- (201) RbTl<sub>2</sub>BiSe<sub>3</sub> surface in P2<sub>1</sub>3, #198: r2SCAN+rVV10 surface energy per unit area 0.37 J/m2